Q: What does r2SCAN meta-GGA give for a neutral Co vacancy (V_Co) in Fe7Co (Im-3m) (Co-rich)?
A: The unrelaxed formation energy is 3.10 eV and the change of net moment is -1.1 μB.

Task: estimate the r2SCAN+rVV10 with HSE06 band edges result for antisite Cd on the Ag sublattice (Cd_Ag) in AgCdInS3 (Cm).
Answer: transition level above valence band (+1/0) 1.23 eV and transition level below conduction band (+1/0) 0.02 eV